Simulation summary

Formula & Symmetry & System & Method & Remark & Substitution energy E$_{sub}$ [eV] \\
\hline
Hg$_{4}$SSe$_{3}$ & Pmn2$_{1}$, no. 31 & Cl$_{\mathrm{Se}}$ (site 1 of 2), 1 out of 12 & BLYP & doubtful: it includes the strain energy of another functional's geometry & -0.51 \\
Zr4GaSb & P4/mcc & Al substituting for Ga, 1 in 4 & PET-OMAD-S (machine-learned potential) & - & 0.59 \\
InGa$_{5}$N$_{2}$As$_{4}$ & Pm, no. 6 & Sb$_{\mathrm{As}}$ (site 3 of 4), 1 out of 8 & r²SCAN+rVV10 & doubtful: it includes the strain energy of another functional's geometry & 0.91 \\
Pb3SnS2Se2 & Pmm2 & P substituting for Se (next to 6 Pb), 1 in 8 & MACE-MPA-0 (machine-learned potential) & - & 1.71 \\
D024 TiPt$_{3}$ & - & W$_{\mathrm{Ti}}$ (site 1 of 2), 1 out of 8 & MACE-MPA-0 (machine-learned potential) & - & 2.66 \\
In2Al2BAs5 & R3m & Pb substituting for In (site 2 of 2), 1 in 8 & DFT-HSE06 & doubtful: it includes the strain energy of another functional's geometry & 1.56 \\
ilmenite-type CaSnO$_{3}$ & - & Y$_{\mathrm{Ca}}$, 1 out of 8 & r²SCAN+rVV10 & - & 0.18 \\
TaIr intermetallic & Pmma, no. 51 & Pt$_{\mathrm{Ta}}$ (site 2 of 2), 1 out of 12 & SG4 & doubtful: it includes the strain energy of another functional's geometry & -0.11 \\
Ta3W3C2N4 & P3m1 & O substituting for N (site 3 of 4), 1 in 16 & DFT-HSE06 & doubtful: the cell isn't fully relaxed & 0.45 \\
aluminum boride AlB$_{2}$ & P6/mmm, no. 191 & Cu$_{\mathrm{Al}}$, 1 out of 18 & DFT-r2SCAN & doubtful & 0.63 \\
WSe6ICl6 & P-1 & S substituting for Se (site 3 of 3), 1 in 12 & r²SCAN+D3(BJ)-ATM+SOC & doubtful: it includes the strain energy of another functional's geometry & -0.03 \\
magnesium zinc oxide MgZnO$_{2}$ & Pmc2$_{1}$, no. 26 & P$_{\mathrm{O}}$ (next to 3 Mg and 1 Zn), 1 out of 16 & SevenNet-0 (machine-learned potential) & - & 6.12 \\
Zr$_{2}$CoZn intermetallic & P4/mmm, no. 123 & Al$_{\mathrm{Zn}}$, 1 out of 8 & DFT-r2SCAN & - & -0.37 \\
InSb-IV & Cmcm, no. 63 & Ir$_{\mathrm{In}}$ (site 1 of 2), 1 out of 12 & DFT-r2SCAN & doubtful: it includes the strain energy of another functional's geometry & 0.85 \\
Au3CuSn4 & P-3m1 & Bi substituting for Sn (site 1 of 4), 1 in 24 & DFT-r2SCAN & - & 0.33 \\
Sc3Co2Si3 & Cmcm & Sb substituting for Si (next to 3 Co, 5 Sc and 1 Si), 1 in 18 & DFT-r2SCAN & - & 0.87 \\